Computed values

crystal & system & functional & remark & log10 of the uptake rate on oxidised TiN over that on SiO2 (150 °C) & log10 of the uptake rate on oxidised TiN over that on SiO2 (250 °C) & log10 of the uptake rate on oxidised TiN over that on SiO2 (350 °C) \\
\hline
TiN(111) bearing a full monolayer of O on the next N sites, one third of them capped with H, vs. amorphous SiO$_2$ at 4.1 OH/nm² & initial uptake of (cyclopentadienyl)tris(dimethylamido)hafnium with no inhibitor, P$_{prec}$ = 10 Pa & transition-state theory on rev-vdW-DF2//r2SCAN+rVV10 (no better than guessing on published processes) & this method missed its lab check on sticking probabilities; first steps on ideal surfaces, not a film's selectivity; one patch of a glass that a learned potential made; the slab has a lower form; this approach missed its lab check on selectivity; uptake on oxidised TiN may be too high & 0.0 & 0.0 & 0.0 \\